Computed values

monoclinic ZrO2 (P21/c), Pd on Zr's site, charge +2, spin 1, about C1 symmetry, nucleus: Zr with 7 O at 2.03 to 2.33 Å, 2.33 Å from the atom with the most spin by r2SCAN on HSE06 geometries (remark: not checked against measurements; a lower, rearranged state exists) → C_Q(⁹¹Zr) -47.2 MHz
ordered Hf0.5Zr0.5O2 (Pc), Rh atom occupying a Hf lattice site (Rh(Hf)), polar orthorhombic phase, Hf and Zr in alternate (001) planes, charge +1, spin 1, about C1 symmetry, nucleus: Zr with 7 O at 2.03 to 2.33 Å, 3.4 Å from the atom with the most spin by hybrid DFT (HSE06) (remark: not checked against measurements; the sign means little, as η is near 1) → C_Q(⁹¹Zr) -26.1 MHz, asymmetry parameter of the electric-field-gradient (EFG) tensor 0.95